a-HfO2 (6.7 OH/nm²), (cyclopentadienyl)trimethoxohafnium adsorbed on a full inhibitor layer of aniline (bound by aniline + OH* → C6H6N* + H2O; 4.2 per nm²), simulation cell cross-section 1.19 nm² | transition-state theory on HSE06-D3(BJ)//r²SCAN+rVV10 (remark: not checked against measurements; one patch of a glass that a learned potential made; with estimated vibrations) | Arrhenius activation energy for molecular desorption (250 °C): 0.62 eV | log10 k_des (k_des in s⁻¹) for desorption of the intact molecule at 150 °C: 10.9 | log10 k_des (k_des in s⁻¹) for desorption of the intact molecule at 250 °C: 12.3